First-principles data

With MACE-MPA-0 (machine-learned potential), we obtain for Al2Fe6B (P-62m, No. 189) an incompressibility of 157 GPa.
Calculations on Au substituting for Ru (Au(Ru)) (site 2 of 3) in Ru5La2Si4 (Fmmm, No. 69) (doped with 20% gold) with r2SCAN meta-GGA yield a length of lattice vector a of 5.814 Å, a unit cell dimension b of 9.968 Å, a lattice parameter c of 13.59 Å, a ⟨d⟩ from the doped site to its 4 NNs of 2.528 Å and an atomic volume change ΔΩ/Ω0 of 1.742 %.